{"formula": "intermetallic La5Ag5Zn2", "sg": "C2/m", "xc": "r2SCAN meta-GGA", "unscreened free-carrier plasma energy ħω_p [eV]": 2.55, "lowest principal unscreened plasma frequency [eV]": 1.98, "lowest bulk plasmon energy [eV]": 11.18, "plasmonic FOM (−Re ε/Im ε) at 633 nm": 0.89, "absorptance averaged over the solar spectrum in the opaque limit [%]": 35, "T_lum (film thickness 10 nm) [%]": 39}
{"formula": "intermetallic La4RuAg2", "sg": "C2/m", "xc": "r2SCAN meta-GGA", "unscreened free-carrier plasma energy ħω_p [eV]": 2.66, "lowest principal unscreened plasma frequency [eV]": 2.49, "lowest bulk plasmon energy [eV]": 11.05, "plasmonic FOM (−Re ε/Im ε) at 633 nm": 0.17, "absorptance averaged over the solar spectrum in the opaque limit [%]": 43, "T_lum (film thickness 10 nm) [%]": 29}
{"formula": "intermetallic Cr3Al", "sg": "Pm-3n", "xc": "r2SCAN meta-GGA", "unscreened free-carrier plasma energy ħω_p [eV]": 1.77, "lowest bulk plasmon energy [eV]": 17.59, "absorptance averaged over the solar spectrum in the opaque limit [%]": 51, "T_lum (film thickness 10 nm) [%]": 22, "mean imaginary dielectric constant ε₂ due to interband transitions at wavelengths of 800 to 2500 nm": 25}
{"formula": "intermetallic La2Rh7", "sg": "R-3m", "xc": "r2SCAN meta-GGA", "unscreened free-carrier plasma energy ħω_p [eV]": 3.43, "lowest principal unscreened plasma frequency [eV]": 2.43, "lowest bulk plasmon energy [eV]": 10.39, "plasmonic FOM (−Re ε/Im ε) at 633 nm": 0.40, "absorptance averaged over the solar spectrum in the opaque limit [%]": 33, "T_lum (film thickness 10 nm) [%]": 18}
{"formula": "YPt3Zn2", "sg": "P63/mmc", "xc": "r2SCAN meta-GGA", "unscreened free-carrier plasma energy ħω_p [eV]": 5.07, "lowest principal unscreened plasma frequency [eV]": 4.07, "lowest bulk plasmon energy [eV]": 12.60, "plasmonic FOM (−Re ε/Im ε) at 633 nm": 0.66, "absorptance averaged over the solar spectrum in the opaque limit [%]": 37, "T_lum (film thickness 10 nm) [%]": 37}
{"formula": "intermetallic Zr2PtZn16", "sg": "R3m", "xc": "r2SCAN meta-GGA", "unscreened free-carrier plasma energy ħω_p [eV]": 3.65, "lowest principal unscreened plasma frequency [eV]": 3.52, "lowest bulk plasmon energy [eV]": 13.66, "absorptance averaged over the solar spectrum in the opaque limit [%]": 42, "T_lum (film thickness 10 nm) [%]": 24, "spectral extent of optical hyperbolicity [eV]": 0.00}
{"formula": "intermetallic YNiZnGa2", "sg": "I-4m2", "xc": "r2SCAN meta-GGA", "unscreened free-carrier plasma energy ħω_p [eV]": 5.50, "lowest principal unscreened plasma frequency [eV]": 5.32, "lowest bulk plasmon energy [eV]": 14.26, "plasmonic FOM (−Re ε/Im ε) at 633 nm": 0.16, "absorptance averaged over the solar spectrum in the opaque limit [%]": 40, "T_lum (film thickness 10 nm) [%]": 39}
{"formula": "Ni7Zn6Ge2", "sg": "Fd-3m", "xc": "r2SCAN meta-GGA", "unscreened free-carrier plasma energy ħω_p [eV]": 3.32, "lowest bulk plasmon energy [eV]": 14.71, "plasmonic FOM (−Re ε/Im ε) at 633 nm": 0.54, "absorptance averaged over the solar spectrum in the opaque limit [%]": 37, "T_lum (film thickness 10 nm) [%]": 41, "mean imaginary dielectric constant ε₂ due to interband transitions at wavelengths of 800 to 2500 nm": 46}
{"formula": "intermetallic Zr6Rh7Ga16", "sg": "Fm-3m", "xc": "r2SCAN meta-GGA", "unscreened free-carrier plasma energy ħω_p [eV]": 2.31, "absorptance averaged over the solar spectrum in the opaque limit [%]": 46, "T_lum (film thickness 10 nm) [%]": 21, "mean imaginary dielectric constant ε₂ due to interband transitions at wavelengths of 800 to 2500 nm": 30}
{"formula": "titanium tantalum silicide (Ti5Ta5Si6)", "sg": "Amm2", "xc": "r2SCAN meta-GGA", "unscreened free-carrier plasma energy ħω_p [eV]": 2.42, "lowest principal unscreened plasma frequency [eV]": 1.74, "lowest bulk plasmon energy [eV]": 19.93, "absorptance averaged over the solar spectrum in the opaque limit [%]": 45, "T_lum (film thickness 10 nm) [%]": 19, "spectral extent of optical hyperbolicity [eV]": 0.00}
{"formula": "intermetallic LaRhAg", "sg": "Pmma", "xc": "r2SCAN meta-GGA", "unscreened free-carrier plasma energy ħω_p [eV]": 3.43, "lowest principal unscreened plasma frequency [eV]": 3.11, "lowest bulk plasmon energy [eV]": 10.58, "plasmonic FOM (−Re ε/Im ε) at 633 nm": 0.00, "absorptance averaged over the solar spectrum in the opaque limit [%]": 45, "T_lum (film thickness 10 nm) [%]": 24}
{"formula": "ScSeS", "sg": "P2_1", "xc": "r2SCAN meta-GGA", "unscreened free-carrier plasma energy ħω_p [eV]": 3.82, "lowest principal unscreened plasma frequency [eV]": 0.11, "lowest bulk plasmon energy [eV]": 1.84, "interband threshold energy E_ib [eV]": 1.73, "width of the transparency window above the plasmon [eV]": 0.00, "absorptance averaged over the solar spectrum in the opaque limit [%]": 61}
{"formula": "calcium hafnium rhodium silicide (Ca2HfRh5Si2)", "sg": "P4/mbm", "xc": "r2SCAN meta-GGA", "unscreened free-carrier plasma energy ħω_p [eV]": 3.75, "lowest principal unscreened plasma frequency [eV]": 2.36, "lowest bulk plasmon energy [eV]": 13.56, "plasmonic FOM (−Re ε/Im ε) at 633 nm": 0.03, "absorptance averaged over the solar spectrum in the opaque limit [%]": 46, "T_lum (film thickness 10 nm) [%]": 36}
{"formula": "intermetallic Hf4Ir3Cu", "sg": "Pmm2", "xc": "r2SCAN meta-GGA", "unscreened free-carrier plasma energy ħω_p [eV]": 3.31, "lowest principal unscreened plasma frequency [eV]": 2.83, "lowest bulk plasmon energy [eV]": 16.08, "absorptance averaged over the solar spectrum in the opaque limit [%]": 44, "T_lum (film thickness 10 nm) [%]": 24, "spectral extent of optical hyperbolicity [eV]": 0.00}
{"formula": "scandium platinum gallium silicide (Sc2Pt4GaSi3)", "sg": "P-4m2", "xc": "r2SCAN meta-GGA", "unscreened free-carrier plasma energy ħω_p [eV]": 4.13, "lowest bulk plasmon energy [eV]": 18.73, "absorptance averaged over the solar spectrum in the opaque limit [%]": 46, "T_lum (film thickness 10 nm) [%]": 33, "spectral extent of optical hyperbolicity [eV]": 0.00, "mean imaginary dielectric constant ε₂ due to interband transitions at wavelengths of 800 to 2500 nm": 24}
{"formula": "ordered Hf0.2Zr0.8Co", "sg": "P4/mmm", "xc": "r2SCAN meta-GGA", "unscreened free-carrier plasma energy ħω_p [eV]": 4.69, "lowest principal unscreened plasma frequency [eV]": 4.23, "lowest bulk plasmon energy [eV]": 15.43, "absorptance averaged over the solar spectrum in the opaque limit [%]": 49, "T_lum (film thickness 10 nm) [%]": 26, "spectral extent of optical hyperbolicity [eV]": 0.00}